Calculated properties

formula & space group & system & method & remark & result \\
\hline
VPtGa & Cmcm & - & PBEsol+DMFT & - & largest lasting moment of a d shell in the paramagnet 1.547 μB; largest instantaneous moment of a d shell 2.371 μB \\
TiMoN & No. 129 & - & PBEsol+DMFT & - & largest lasting moment of a d shell in the paramagnet 0.069 μB; largest instantaneous moment of a d shell 1.731 μB \\
KFe2Se3 & Cmcm & (110) surface, 6.9 Å film & PBEsol+DMFT & - & largest lasting moment of a d shell in the paramagnet 1.044 μB; largest instantaneous moment of a d shell 2.055 μB; mass enhancement of the quasiparticles 2.550 \\
K2LaRuO6 & No. 225 & barium on the potassium site, on 1 of 6 sublattice sites & PBEsol+DMFT & - & largest lasting moment of a d shell in the paramagnet 0.970 μB; largest instantaneous moment of a d shell 1.889 μB \\
(110)-oriented TaPd surface & No. 123 & 3.9 Å thick film & PBEsol+DMFT & - & largest lasting moment of a d shell in the paramagnet 0.026 μB; largest instantaneous moment of a d shell 0.796 μB; mass enhancement of the quasiparticles 1.012 \\
Fe2Pd7 & Fmmm & (001) surface, 11.6 Å film & PBEsol+DMFT & - & largest lasting moment of a d shell in the paramagnet 3.125 μB; largest instantaneous moment of a d shell 3.208 μB \\
LaNiSb2 & No. 129 & - & PBEsol+DMFT & - & largest lasting moment of a d shell in the paramagnet 0.072 μB; largest instantaneous moment of a d shell 0.956 μB \\
FeCo2F6 & No. 162 & - & PBEsol+DMFT & - & largest lasting moment of a d shell in the paramagnet 3.897 μB; largest instantaneous moment of a d shell 3.910 μB \\
A15 V3Ge & Pm-3n & neutral Ge vacancy, 32-atom cell & PBEsol+DMFT & - & largest lasting moment of a d shell in the paramagnet 0.413 μB; largest instantaneous moment of a d shell 1.923 μB \\
Mn2CoIn & F-43m & Pb substituting for In, 1 in 8 & PBEsol+DMFT & - & largest lasting moment of a d shell in the paramagnet 3.292 μB; largest instantaneous moment of a d shell 3.507 μB \\
TiIrGa5 & No. 123 & - & PBEsol+DMFT & - & largest lasting moment of a d shell in the paramagnet 0.206 μB; largest instantaneous moment of a d shell 1.653 μB \\
HfCrPt6 & No. 123 & - & PBEsol+DMFT & - & largest lasting moment of a d shell in the paramagnet 3.758 μB; largest instantaneous moment of a d shell 3.946 μB \\
(100)-oriented Fe7Si surface & No. 139 & 3.9 Å thick film & PBEsol+DMFT & - & largest lasting moment of a d shell in the paramagnet 2.338 μB; largest instantaneous moment of a d shell 2.643 μB \\
IrCoAl2 & No. 123 & - & PBEsol+DMFT & - & largest lasting moment of a d shell in the paramagnet 0.259 μB; largest instantaneous moment of a d shell 1.358 μB; mass enhancement of the quasiparticles 1.460 \\
Rh3Ni & No. 139 & neutral nickel vacancy defect, 32-site supercell & PBEsol+DMFT & - & largest lasting moment of a d shell in the paramagnet 0.340 μB; largest instantaneous moment of a d shell 1.315 μB \\
MnCu3Te4 & P-43m & neutral Cu-on-Mn antisite, 32-atom cell & PBEsol+DMFT & - & largest lasting moment of a d shell in the paramagnet 3.391 μB; largest instantaneous moment of a d shell 3.596 μB \\
Cr3CoTe8 & C2/m & - & PBEsol+DMFT & - & largest lasting moment of a d shell in the paramagnet 3.147 μB; largest instantaneous moment of a d shell 3.404 μB \\
VFeSb & No. 194 & neutral vanadium on the iron site, 36-site supercell & PBEsol+DMFT & - & largest lasting moment of a d shell in the paramagnet 0.913 μB; largest instantaneous moment of a d shell 2.098 μB \\
HfFeIr2Co2Ga2 & No. 115 & - & PBEsol+DMFT & - & largest lasting moment of a d shell in the paramagnet 2.512 μB; largest instantaneous moment of a d shell 2.738 μB \\
Y2Pd5Cu5 & No. 47 & - & PBEsol+DMFT & - & largest lasting moment of a d shell in the paramagnet 0.000 μB; largest instantaneous moment of a d shell 0.634 μB \\
FeSO4F & C2/c & - & PBEsol+DMFT & not the ground state & largest lasting moment of a d shell in the paramagnet 4.749 μB; largest instantaneous moment of a d shell 4.772 μB \\
Ti4O5 & No. 87 & carbon on the oxygen site (5-fold site), 20% C-doped & PBEsol+DMFT & - & largest lasting moment of a d shell in the paramagnet 0.160 μB; largest instantaneous moment of a d shell 1.448 μB \\
Sr2Ag2NiO2Se2 & I4/mmm & - & PBEsol+DMFT & - & largest lasting moment of a d shell in the paramagnet 1.635 μB; largest instantaneous moment of a d shell 1.727 μB \\
YFe2GeP & No. 107 & - & PBEsol+DMFT & - & largest lasting moment of a d shell in the paramagnet 0.190 μB; largest instantaneous moment of a d shell 1.694 μB \\